| Compound | Symmetry | System | Functional | Energy relative to the unstrained cell [meV/atom] | Uniaxial stress, positive in tension [GPa] |
|---|---|---|---|---|---|
| tetragonal Cs2SeF2Cl4 | I4/mmm | uniaxial [110] strain of +2.25% | LDA | 0.820 | 0.501 |